First-principles data

r2SCAN+rVV10 with HSE06 band edges predicts that the Sn vacancy (VSn) in Pt₂SnS₆ (platinum tin sulfide) [C2/m, No. 12] (remark: further charges may be stable) has a luminescence band width at 300 K for capture of a hole by the defect with charge -2 of 0.23 eV.
r2SCAN with HSE06 band edges predicts that a H interstitial (Hᵢ) in TiZrCa₂Si₂O₁₀ [P-1, No. 2] (remark: further charges may be stable) has a luminescence band width at 300 K for capture of a hole by the defect with charge 0 of 0.72 eV.
r2SCAN with HSE06 band edges gives the S vacancy (VS) in CoSbS₃ [Pnma, No. 62] (direct coordinates 0.28 0.25 0.21, Wyckoff symbol 4c) (remark: further charges may be stable) a luminescence band width at 300 K for capture of a hole by the defect with charge -1 of 0.22 eV.
r2SCAN with HSE06 band edges predicts that the O vacancy (VO) in Sc₂In₄O₉ (scandium indium oxide) [P-3c1, No. 165] (Wyckoff site 12g, x = 0.04, y = 0.36, z = 0.92) (remark: further charges may be stable) has a luminescence band width at 300 K for capture of a hole by the defect with charge +1 of 0.60 eV.
r2SCAN with HSE06 band edges gives Li-site Ce (CeLi) in lithium boronitride [P2₁/c, No. 14] (site multiplicity 4, Wyckoff letter e, coordinates 0.25 0.52 0.5) (remark: further charges may be stable) a luminescence band width at 300 K for capture of a hole by the defect with charge +1 of 0.58 eV.
r2SCAN with HSE06 band edges predicts that Ce on Sr's site in SrHfO3 [Pnma] (remark: further charges may be stable) has a free-to-bound emission linewidth at 300 K (electron capture in charge state +2) of 0.59 eV.
r2SCAN+rVV10 with HSE06 band edges gives Er-site Zr (ZrEr) in ErPrH₂Cl₄ [P-6m2, No. 187] a luminescence band width at 300 K for capture of a hole by the defect with charge 0 of 0.60 eV.
r2SCAN+rVV10 with HSE06 band edges gives Te on Zn's site in ZnTe [F-43m] a luminescence band width at 300 K for capture of a hole by the defect with charge -1 of 0.39 eV.
r2SCAN with HSE06 band edges predicts that the Mg self-interstitial (Mgᵢ) in magnesium ditantalate [Pbcn, No. 60] (remark: further charges may be stable) has a luminescence band width at 300 K for capture of a hole by the defect with charge +1 of 0.62 eV.
r2SCAN with HSE06 band edges gives a H interstitial (Hᵢ) in Mg₃WO₆ (magnesium tungsten oxide) [R-3, No. 148] a luminescence band width at 300 K for capture of a hole by the defect with charge 0 of 0.73 eV.
r2SCAN+rVV10 with HSE06 band edges gives the Se self-interstitial (Seᵢ) in CdZnSe₂ (cadmium zinc selenide) [Cm, No. 8] a free-to-bound emission linewidth at 300 K (electron capture in charge state +1) of 0.28 eV.
r2SCAN with HSE06 band edges gives a H interstitial (Hᵢ) in arsenopyrite-type rhodium diphosphide [P2₁/c, No. 14] (remark: further charges may be stable) a luminescence band width at 300 K for capture of a hole by the defect with charge -1 of 0.29 eV.
r2SCAN with HSE06 band edges predicts that Mg-site Fe (FeMg) in inverse spinel magnesium gallium oxide [Imma, No. 74] has a luminescence band width at 300 K for capture of a hole by the defect with charge 0 of 0.61 eV.
r2SCAN with HSE06 band edges predicts that the O vacancy (VO) in double perovskite lanthanum magnesium titanate (site multiplicity 4, Wyckoff letter e, coordinates 0.33 0.22 0.04) (remark: further charges may be stable) has a luminescence band width at 300 K for capture of a hole by the defect with charge +1 of 0.60 eV.
r2SCAN+rVV10 with HSE06 band edges gives interstitial Fe in 2H-WS2 [P63/mmc] a luminescence band width at 300 K for capture of a hole by the defect with charge 0 of 0.24 eV.
r2SCAN with HSE06 band edges gives Ni on Sc's site in Sc3GaO6 [R-3] a free-to-bound emission linewidth at 300 K (electron capture in charge state 0) of 0.69 eV.